Simulation summary

Q: What does DFT (r2SCAN) give for Y on Ga's site in zinc-blende GaSb in F-43m (neutral, Y relaxed off the site, like an interstitial beside a vacancy)?
A: The d(Y–Sb) for the 3 closest Sb neighboring Y or its starting site is 2.95 Å, the k_stretch(Y–Sb) for the 3 nearest Sb neighbouring Y or its starting site is 4.7 eV/Å², the d(Y–Ga) for the 3 closest Ga neighboring Y or its starting site is 3.01 Å, the k_stretch(Y–Ga) for the 3 nearest Ga neighbouring Y or its starting site is 2.6 eV/Å², the d(Y–Sb) for the 4th–6th nearest Sb atoms among those neighbouring Y or its original site is 3.30 Å and the Y–Sb bond-stretching force constant (4th to 6th closest Sb atoms among the neighbours of Y and of its original site) is 1.3 eV/Å².